| crystal | symmetry | theory | remark | magnetization M [Bohr magnetons per atom] |
|---|---|---|---|---|
| GaInAg2O4 | P-3m1 | hybrid DFT (HSE06) | - | 0.00 |
| HfTeS | P3m1 | r2SCAN+rVV10 | - | 0.00 |
| MgCsP | P4/nmm | HSEsol | - | 0.00 |
| Ti2GaSc3O10 | P2_1 | r2SCAN+U | - | 0.00 |
| zinc-blende GaAs | F-43m | DFT (r2SCAN) | - | 0.00 |
| ZrMgN2 | I4_1/amd | hybrid DFT (HSE06) | - | 0.00 |
| zircon-type YAsO4 | - | r2SCAN+rVV10 | - | 0.00 |
| ordered In0.75Al1.25O3 | Ia-3d | hybrid DFT (HSE06) | - | 0.00 |
| Li8TiO6 | P63cm | DFT (r2SCAN) | - | 0.00 |
| palmierite-type V2Sr3O8 | - | r2SCAN+rVV10 | - | 0.00 |
| CuCa5O6 | C2/m | r2SCAN+U | - | 0.00 |
| L12 Co3Ti | - | DFT (r2SCAN) | - | 0.71 |
| SrSn2P2 | R-3m | hybrid DFT (HSE06) | - | 0.00 |
| Li3Zn2Sn4 | P63/mmc | DFT (r2SCAN) | - | 0.00 |
| Ti5BaO11 | P2_1/c | r2SCANh | - | 0.00 |
| Ra2Ge | Pnma | hybrid DFT (HSE06) | - | 0.00 |
| Na2GeO6H6 | R-3 | r2SCAN+rVV10 | - | 0.00 |
| AlInNa2Te4 | I-4 | HSEsol | - | 0.00 |
| Zn3In2Te6 | C2 | r2SCAN+rVV10 | - | 0.00 |
| GaTc2Zr3 | P-3m1 | DFT (r2SCAN) | - | 0.00 |
| IrCa3N3 | Cmcm | DFT (r2SCAN) | - | 0.00 |
| MgS | F-43m | r2SCANh | - | 0.00 |
| NaGd2Se3 | C2/m | DFT (r2SCAN) | - | 0.00 |
| CdCu2GeTe3S | Cm | r2SCAN+rVV10 | - | 0.00 |
| V3ZrO9 | Cc | r2SCAN+U | the magnetic order is undecided | 0.08 |
| CaV2O9P2 | Pnma | r2SCAN+U | the magnetic order is undecided | 0.29 |
| MoPd7 | P4/mmm | DFT (r2SCAN) | the magnetic order is undecided | 0.00 |
| Ta2BaO6 | Pbam | hybrid DFT (HSE06) | - | 0.00 |
| Ni3Tb2B6 | Cmmm | DFT (r2SCAN) | 4f moments left out; the magnetic order is undecided | 0.05 |
| Sc2O | Fd-3m | DFT (r2SCAN) | - | 0.00 |
| MoErO4Br | P-1 | hybrid DFT (HSE06) | 4f moments left out | 0.00 |
| Ca3LaIn4 | R-3m | r2SCAN+rVV10 | - | 0.00 |